Simulation summary

Ga$_4$In$_4$As$_3$Sb$_5$ [#1], neutral Ga-site vacancy (site 2 of 4), 32-atom cell, from the pure elements by SG4 (remark: doubtful: it includes the strain energy of another functional's geometry) => formation energy 2.26 eV